DFT results

crystal & symmetry & system & theory & remark & result \\
\hline
Al$_{3}$Sc & Pm$\bar{3}$m & Br bound to the Sc vacancy, Br coordinated by 12 Al & r2SCAN & - & shortest Br-Al distance 2.88 Å; distance of Br from the nearest ideal Sc site (a vacated one) 0.00 Å \\
IrAl & Pm$\bar{3}$m & Br interstitial defect (Br$_\text{i}$), another low-energy site, Br with 2 Al and 4 Ir neighbors, 1.57 Å from the nearest ideal Al lattice position & r2SCAN & the real crystal is probably full of vacancies, unlike this ideal one & shortest Br-Al distance 2.17 Å; shortest Br-Ir distance 2.26 Å \\